First-principles data

amorphous In-Zn oxide (In:Zn = 5:1), In atom (bonded to 5 O; to 6 O without the defect; 2.18 Å from the defect) at an O vacancy (charge +2; the missing O was bonded to 1 In and 2 Zn; nearest metals In at 2.2 Å, Zn at 2.3 Å, Zn at 2.5 Å, In at 3.2 Å and In at 3.7 Å); r²SCAN (remark: not checked against measurements; a learned potential made the glass; without the cell's charged background, about 0.2 eV higher per unit of positive charge; with the core hole its sign may differ); ΔEB(In 1s, initial state) with respect to the pristine-film In average 0.60 eV; initial-state contribution to the In 1s binding energy shift, referenced to the same atom with no defect present 0.86 eV